Crystal  Symmetry  System  Method  Remark  Result
tetragonal TaAlPb₂O₆  P4/mmm  shear strain of +4.5% between the [001] and [110] directions  PBEsol  doubtful: the differences between the cells may be largely numerical noise or rounding  hole mass (harmonic mean over directions) 0.451 m_e
HfSi3O8  C222  -  PBEsol  doubtful: two programs disagree under PBEsol  hole mass (harmonic mean over directions) 3.137 m_e
trigonal LuYLa₂O₆  P3m1  +1.5% axial strain in the [112̄0] direction  revPBE  doubtful  hole mass (harmonic mean over directions) 3.362 m_e
hexagonal AlInO₃  P6₃/mmc  (0001) biaxial strain, ε = -0.75%  PBE  -  hole mass (harmonic mean over directions) 1.532 m_e
trigonal CdY₂Se₄  P3m1  at a pressure of 1 GPa  PBEsol  -  hole mass (harmonic mean over directions) 1.480 m_e
orthorhombic Ti₃ZrO₈  C222  +3% strain along [001], no Poisson relaxation  GFN1-xTB (tight binding)  doubtful  hole mass (harmonic mean over directions) 2.952 m_e
W2S3Se  P3m1  +3% uniaxial strain along [11-20], other dimensions held  GLLB-SC  -  hole mass (harmonic mean over directions) 0.669 m_e
trigonal Zr₂HfS₃Se₃  P3m1  -  LDA (VWN)  -  hole mass (harmonic mean over directions) 0.275 m_e
Ga2SeS  P3m1  -  PBE+D3(BJ)  -  hole mass (harmonic mean over directions) 0.304 m_e
Cd2SSe  I212121  -1% biaxial strain in the (001) plane  PBEsol  -  hole mass (harmonic mean over directions) 0.210 m_e; energy relative to the unstrained cell 0.891 meV/atom; mean in-plane stress, positive in tension -0.465 GPa
orthorhombic strontium orthoplumbate (Sr₂PbO₄)  Pbam  -  r2SCAN+D3(BJ)  -  hole mass (harmonic mean over directions) 2.504 m_e
trigonal MoWSSe₃  P3m1  (0001) biaxial strain, ε = -0.75%  GFN1-xTB (tight binding)  -  hole mass (harmonic mean over directions) 0.751 m_e; energy relative to the unstrained cell 1.215 meV/atom; mean in-plane stress, positive in tension -1.414 GPa